{"compound": "amorphous InGaZnO4 of low density (5.24 g/cm³)", "system": "O atom (bonded to 1 Ga and 3 Zn; 3.85 Å from the defect) at interstitial H (charge +1; as a hydroxyl; nearest metals Zn at 2.6 Å, In at 2.6 Å, In at 2.7 Å, Zn at 2.9 Å and Zn at 3.1 Å)", "method": "DFT-r2SCAN", "remark": "not checked against measurements; a learned potential made the glass; without the cell's charged background, about 0.2 eV higher per unit of positive charge; with the core hole its sign may differ", "O 1s XPS binding energy shift (initial-state approximation) referenced to the mean of all O sites in the defect-free film [eV]": 0.45, "O 1s binding energy shift in the initial-state approximation, relative to the same atom without the defect [eV]": 0.18}